hydroxylated α-Al$_2$O$_3$(1$\bar{1}$02) with terminal and bridging OH densities of 4.1 and 4.1 nm⁻², gain peak (mostly the antisymmetric deformation of CH3 bonded to Si) in the infrared difference spectrum (after less before, reacting groups only, field normal to the surface, 20 cm-1 line width) of the step O-H* + SiMe3(NMe2) → O-SiMe3* + HNMe2, 1.2 nm² cell by r2SCAN+rVV10 (remark: such values missed their lab check in r2SCAN+rVV10; the product may have lower forms) => band position (harmonic approximation) 1449 cm⁻¹
(110)-oriented silicon with hydrogen surface termination outside the reaction site, band of the rock of BH2 bonded to Ge (mixed with the bend of SiH bonded to Ge and two Si; one mode per cell) at the reacting site after the step BH3(g) → BH2* + H* (at two bonded surface atoms (bare Ge and bare Ge)), 1.3 nm² cell by rev-vdW-DF2 (remark: the product may have lower forms) => band position (harmonic approximation) 618 cm⁻¹
α-cristobalite SiO$_2$(101) surface with 4.9 single silanol groups per nm², band of the torsion of OH bonded to Si (one mode per cell) at the reacting site after the step O-HfCl(OH)2* + H2O → O-Hf(OH)3* + HCl (earlier: HfCl4 binds at O-H and loses Cl as HCl, then H2O replaces the grafted group's Cl with OH, releasing HCl (twice)), 1.6 nm² cell by r2SCAN+rVV10 (remark: such values missed their lab check in r2SCAN+rVV10; the product may have lower forms) => band position (harmonic approximation) 817 cm⁻¹
diamond-cubic Ge (Fd-3m), Al on Ge's site, at the measured lattice, charge -1, Td symmetry, local vibrational mode: the only one, 3-fold degenerate by RPBE => harmonic frequency calculated in the 64-atom host supercell with one k-point 387 cm⁻¹
InGaZnO$_4$ (amorphous, surface OH: 6.9 nm⁻²), band of the bend of OH bonded to Ga and In (the 2nd highest in wavenumber of 4 such; one mode per cell) at the reacting site before the step O-H* + MoO2Cl2 → O-MoO2Cl* + HCl, 1.2 nm² cell by PBEsol (remark: such values missed their lab check in r2SCAN+rVV10; one small patch, and a learned potential made the glass) => band position (harmonic approximation) 922 cm⁻¹
hexagonal GaN, In-F pair (In$_{\mathrm{Ga}}$–F$_{\mathrm{i}}$), charge -1, Cs symmetry, local vibrational mode: the 3rd highest of 7 found about its light atoms, mostly of atoms other than the defect's F by PBEsol at r2SCAN's lattice (remark: further local modes may be missing) => harmonic wavenumber ν̃ 769 cm⁻¹
clean Ir(111), band of the symmetric Ir-N stretch of N bonded to two C and two Ir (mixed with the torsion of CH3 bonded to N; motion of the slab's own bonds; one mode per cell) at the reacting site after the step SiMe3* → SiMe2* + Me* (earlier: SiMe3(NMe2) dissociates at its bond to NMe2), 1.0 nm² cell by r2SCAN+rVV10 (remark: such values missed their lab check in r2SCAN+rVV10; the product may have lower forms) => band position (harmonic approximation) 313 cm⁻¹, harmonic wavenumber after deuteration (H → D) 285 cm⁻¹
zinc-blende GaP, S-H pair (S$_{\mathrm{P}}$–H$_{\mathrm{i}}$), charge 0, C3v symmetry, local vibrational mode: the 3rd highest of 3 found about its light atoms, 2-fold degenerate, in a phonon gap by r2SCAN (remark: its lab check passed, but had no case like this) => harmonic wavenumber ν̃ 300 cm⁻¹, harmonic frequency calculated in the 64-atom host supercell with one k-point 299 cm⁻¹, vibrational frequency in the harmonic approximation with the defect's sulfur-32 replaced by sulfur-34 293 cm⁻¹
clean Ru(0001), band of the symmetric Si-C stretch of CH3 bonded to Ru and Si (one mode per cell) at the reacting site after the step SiHMe3 → SiMe3* + H*, 1.0 nm² cell by r2SCAN+rVV10 (remark: such values missed their lab check in r2SCAN+rVV10; the product may have lower forms) => band position (harmonic approximation) 576 cm⁻¹, harmonic wavenumber after deuteration (H → D) 538 cm⁻¹
clean Mo(110), band of the symmetric Mo-C stretch of CH3 bonded to three Mo (one mode per cell) at the reacting site after the step Pt(MeCp)Me3 → Pt(MeCp)Me2* + Me*, 1.1 nm² cell by rev-vdW-DF2 (remark: such values missed their lab check in r2SCAN+rVV10; other bonds also changed, which the equation doesn't show; the product may have lower forms) => band position (harmonic approximation) 402 cm⁻¹